clean (-111) face of ZrO2 in the monoclinic phase, surface Zr atom (bonded to 6 O, and to F of the adsorbate; 1.4 Å below the adsorbate-free surface's top heavy atom) beside intact adsorbed hexafluoroacetylacetone (enol), areal coverage of 0.75 per square nanometer by r2SCAN ΔSCF on r2SCAN+rVV10 geometries (remark: its lab check passed, but had no case like this; at best metastable, as a reacted form is lower; less sure for a transition metal in a compound) → XPS chemical shift of Zr 3d5/2 from the substrate component 0.16 eV, Zr 3d5/2 initial-state shift vs. the substrate line 0.10 eV, final-state (screening) contribution to the Zr 3d5/2 binding energy shift from the substrate line 0.06 eV